Computed values

We ran r2SCAN on a Zn atom (bonded to 3 O; to 4 O without the defect; 2.53 Å from the defect) at an O vacancy holding two H (charge +2; as one H on metal and a hydroxyl; the missing O was bonded to 3 Zn; nearest metals Zn at 1.8 Å, Zn at 2.2 Å, Zn at 2.5 Å, Zn at 3.2 Å and In at 3.7 Å) in a-InGaZnO₄ cooled at a rate of 270 × 10¹² K/s (remark: such values missed their lab check; a learned potential made the glass) and found that its ⁶⁷Zn quadrupole coupling C_Q (eQV_zz/h) is 45.3 MHz and its asymmetry parameter of the nuclear quadrupole interaction is 0.50.